DFT results

When the HF/β-Ga2O3(010) adsorption system, bare surface (coverage 0.73 per nm², reacted: split into F (on Ga) and H (on O), 1 F-H bond opened) is calculated with r2SCAN+rVV10 (remark: the surface is metastable, as it has a lower form), the shortest F-Ga bond length between adsorbate and surface is 1.89 Å and the shortest H-O bond length between adsorbate and surface is 0.96 Å.
We ran r2SCAN+rVV10 on atomic F adsorbed on GaN(0001), with H on three in four of the top Ga atoms (coverage 0.95 per nm²) (remark: a self-trapped state could be lower; the gap nearly closes, so it's sensitive to the cell and method; the slab has an unscreened polarization field; at best metastable, as a reacted form is lower in r2SCAN+rVV10) and found that its shortest F-Ga bond length between adsorbate and surface is 1.76 Å.